DFT results

* Si-I, Te_Si defect, charge 0: r²SCAN (remark: such values missed their lab check; one k-point can split like atoms by about 0.3 eV; the frozen core may make Si's shifts 10 to 20% too large) initial-state Si 2p binding-energy shift from the perfect crystal (one atom 2.6 Å from the defect's centre) 0.67 eV, initial-state Si 2p binding-energy shift from the perfect crystal (mean over 3 atoms 2.7 Å from the defect's centre) 0.48 eV, initial-state Si 2p binding-energy shift from the perfect crystal (mean over 9 atoms 3.9 Å from the defect's centre, the lower in value of 2 sorts there) 0.12 eV, initial-state Si 2p binding-energy shift from the perfect crystal (mean over 3 atoms 3.9 Å from the defect's centre, the higher in value of 2 sorts there) 0.17 eV